Compound	System	Theory	Remark	Quadrupole coupling C_Q of ¹¹⁵In [MHz]	Field-gradient asymmetry η
low-density a-InGaZnO<sub>4</sub> (ρ = 4.75 g/cm³)	In atom (bonded to 6 O at 2.09 to 2.41 Å), pristine, quenched model 6	DFT (r2SCAN)	such values missed their lab check, which had only other elements; a learned potential made the glass	242	0.89